Simulation summary

## CaSiO3 in Pm-3m, cubic, on the lattice of PbSiO3
r2SCAN results
B_0: 144 GPa
expt.: unstrained CaSiO3 (perovskite, Pm-3m): bulk modulus = 232 GPa (298 K, isothermal)

## VB in Fm-3m, cubic
LDA results
B_0: 263 GPa

## zinc-blende SiGe in F-43m
r2SCAN results
B_0: 87 GPa

## CoNi3GeSi3 in Pm, monoclinic
PBEsol results
B_0: 185 GPa

## B5AlN3Sb3 in Pm
PET-OMAD-S (machine-learned potential) results
B_0: 76 GPa

## GaAlInN3 in P3m1, trigonal
PBEsol results
B_0: 219 GPa

## ZrAg in Pm-3m, cubic
MEAM (force field) results
B_0: 108 GPa

## CaZnO2 in P-4m2, tetragonal
rigid-ion Morse (force field) results
B_0: 85 GPa